Computed values

At the HISS level, Ru<sub>Ti</sub> in rutile (TiO<sub>2</sub>) (M<sub>tot</sub> = 2 μ_B at q = +2, M<sub>tot</sub> = 3 μ_B at q = +1) (remark: a lower electronic state was found; depends on the cell's size; the host also self-traps holes; such barriers missed their lab check, and real ones can be far lower) shows a classical capture barrier from the configuration-coordinate curves (hole capture at charge +1) of 0.04 eV and a Marcus capture barrier (hole capture at charge +1) of 0.05 eV.
According to r2SCAN with a full core hole, an O atom (neighbours Ga at 1.85 Å (which has 4 O), Ga at 1.86 Å (4 O), In at 2.19 Å (6 O)) in amorphous In-Ga-Zn-O (In:Ga:Zn = 4:2:3) (sample 5, generated by quenching, no defect introduced, smeared by 1 eV, energy axis anchored to the peak position measured for ZnO) (remark: such values missed their lab check; a learned potential made the glass) has an onset of the O K-edge absorption (where the cross-section reaches 0.25 Mb) of 532.60 eV, a centroid of the O K-edge absorption (over 528 to 548 eV) of 538.61 eV, a peak energy of the O K-edge absorption (1st of 3 peaks) of 534.3 eV, a peak energy of the O K-edge absorption (2nd of 3 peaks) of 536.0 eV and a peak energy of the O K-edge absorption (3rd of 3 peaks) of 538.9 eV.